Computed values

## ZnCo₄Hf₅ (P4/mmm)
r2SCAN results
EFG Vzz (Zn): 0.78 ×10²¹ V/m²
ηQ(Zn): 0.00
absolute value of eQV_zz/h at the zinc nucleus: 2.29 MHz
highest Zn NQR frequency: 0.686 MHz

## C₁₀H₂Cl₄F₃NO₂ (P1̄)
r²SCAN+rVV10 results
EFG Vzz (N): -7.55 ×10²¹ V/m²
ηQ(N): 0.26
absolute value of eQV_zz/h at the nitrogen nucleus: 3.73 MHz
highest N NQR frequency: 3.04 MHz

## InGaHfCl6 (P312)
r²SCAN+rVV10 results
EFG Vzz (In): 0.60 ×10²¹ V/m²
ηQ(In): 0.00
absolute value of eQV_zz/h at the indium nucleus: 11.3 MHz
highest In NQR frequency: 1.88 MHz
EFG Vzz (Ga): 1.04 ×10²¹ V/m²
ηQ(Ga): 0.00

## ScY₄Se₄ (I4/m)
r2SCAN results
EFG Vzz (Y): -0.35 ×10²¹ V/m²
ηQ(Y): 0.91
EFG Vzz (Sc): -0.68 ×10²¹ V/m²
ηQ(Sc): 0.25
absolute value of eQV_zz/h at the scandium nucleus: 3.62 MHz
highest Sc NQR frequency: 0.771 MHz

## Pt₂FeHf₆ (Amm2)
r2SCAN results
EFG Vzz (Fe): 4.90 ×10²¹ V/m²
ηQ(Fe): 0.70

## Ga₂CuIr₂NiTi₂ (P4̄m2)
r2SCAN results
EFG Vzz (Ti): -0.19 ×10²¹ V/m²
ηQ(Ti): 0.42
absolute value of eQV_zz/h at the titanium nucleus: 1.12 MHz
highest Ti NQR frequency: 0.236 MHz
EFG Vzz (Ni): -0.17 ×10²¹ V/m²
ηQ(Ni): 0.31

## Bi₃GaK₆ (P2₁/m)
r²SCAN+rVV10 results
EFG Vzz (Ga): 11.9 ×10²¹ V/m²
ηQ(Ga): 0.22
absolute value of eQV_zz/h at the gallium nucleus: 49.2 MHz
highest Ga NQR frequency: 24.8 MHz

## YLaGe (I4/mmm)
r2SCAN results
EFG Vzz (La): -1.09 ×10²¹ V/m²
ηQ(La): 0.00
absolute value of eQV_zz/h at the lanthanum nucleus: 5.44 MHz
highest La NQR frequency: 1.17 MHz
EFG Vzz (Y): 7.04 ×10²¹ V/m²
ηQ(Y): 0.76

## GeSeCl₂ (Pnna)
r²SCAN+rVV10 results
EFG Vzz (Cl): 24.8 ×10²¹ V/m²
ηQ(Cl): 0.07
absolute value of eQV_zz/h at the chlorine nucleus: 49.0 MHz
highest Cl NQR frequency: 24.5 MHz

## Ag₃CuSc₂ (P4mm)
r2SCAN results
EFG Vzz (Cu): -1.99 ×10²¹ V/m²
ηQ(Cu): 0.00
absolute value of eQV_zz/h at the copper nucleus: 10.6 MHz
highest Cu NQR frequency: 5.30 MHz

## RuY₆O₁₂ (R3̄)
r2SCAN results
EFG Vzz (Y): -13.9 ×10²¹ V/m²
ηQ(Y): 0.52
EFG Vzz (Ru): -9.67 ×10²¹ V/m²
ηQ(Ru): 0.60
absolute value of eQV_zz/h at the ruthenium nucleus: 108 MHz
highest Ru NQR frequency: 30.4 MHz

## C16H12Ca3N2O16 (P-1)
r²SCAN+rVV10 results
EFG Vzz (N): -9.08 ×10²¹ V/m²
ηQ(N): 0.30
absolute value of eQV_zz/h at the nitrogen nucleus: 4.49 MHz
highest N NQR frequency: 3.70 MHz